First-principles data

According to DFT-HSE06, titanium molybdenum silicide (Ti2MoSi6) in C222 (remark: doubtful: it includes the strain energy of another functional's geometry) has a heat of formation of -0.57 eV per atom.
At the DFT-HSE06 level, indium gallium arsenide (In2Ga5As7) in R3m shows a heat of formation of -0.41 eV per atom.
At the MACE-MPA-0 (machine-learned potential) level, IrRu intermetallic in R-3m shows a heat of formation of 0.00 eV per atom.
According to MACE-MPA-0 (machine-learned potential), MgSc2SiN4 in I-42m has a heat of formation of -1.36 eV per atom.
At the DFT-HSE06 level, Zr2NiPb in P21/m shows a heat of formation of -0.30 eV per atom.
According to DFT-HSE06, YAg4Al intermetallic in F-43m (remark: doubtful: it includes the strain energy of another functional's geometry) has a heat of formation of -0.18 eV per atom.
At the DFT-PBEsol level, tantalum hafnium indium carbide (TaHfInC) in P-3m1 shows a heat of formation of -0.62 eV per atom.
According to AM05, Ca6SeTe5 in C2/m (remark: doubtful: it includes the strain energy of another functional's geometry) has a heat of formation of -1.67 eV per atom.
At the PET-OMat-S (machine-learned potential) level, Ba2ICl3 in Cm (remark: doubtful: it includes the strain energy of another functional's geometry) shows a heat of formation of -2.47 eV per atom.
According to DFT-HSE06, In4S5Te in C2/m has a heat of formation of -0.45 eV per atom.
According to DFT-HSE06, WSi5C6 in P3m1 has a heat of formation of -0.07 eV per atom.
At the WC level, Sc2CF2 in P-3m1 (remark: doubtful: it includes the strain energy of another functional's geometry) shows a heat of formation of -2.60 eV per atom.
According to PET-OMat-S (machine-learned potential), indium gallium aluminum antimonide (InGaAl3Sb5) in Imm2 has a heat of formation of -0.13 eV per atom.
At the RPA@r2SCAN level, LaNi2Si in R-3m shows a heat of formation of -0.57 eV per atom.
At the DFT (LDA) level, GaPO4 (gallium phosphate) in I-4 shows a heat of formation of -2.44 eV per atom. As measured, GaPO4 (trigonal, P3121) has a formation enthalpy of -1413 kJ/mol.
According to RPA@r2SCAN, sodium indium ruthenium hydride (NaInRuH6) in P312 (remark: doubtful: it includes the strain energy of another functional's geometry) has a heat of formation of -0.06 eV per atom.
According to r2SCAN+D3(BJ), barium strontium calcium oxide (BaSrCa2O8) in C2/m has a heat of formation of -2.11 eV per atom.
According to DFT-PBEsol, GaAl6As5P2 in R3m has a heat of formation of -0.45 eV per atom.
According to MS-B86bl, CaZr2Pt2 in I4/mmm has a heat of formation of -0.86 eV per atom.
According to r2SCAN+rVV10, CuGeAsTe in R3m has a heat of formation of -0.04 eV per atom.
According to r2SCAN+rVV10, B4PN3 in Imm2 has a heat of formation of -0.76 eV per atom.
According to DFT-PBEsol, barium strontium ruthenium oxide (Ba2SrRuO6) in I4/m (remark: not the ground state) has a heat of formation of -2.21 eV per atom.
At the DFT-PBEsol level, potassium thallium indium bromide (K2TlInBr4) in P2/m shows a heat of formation of -1.31 eV per atom.
At the BEEF-vdW level, In5Al intermetallic in C2/m (remark: doubtful: it includes the strain energy of another functional's geometry) shows a heat of formation of 0.13 eV per atom.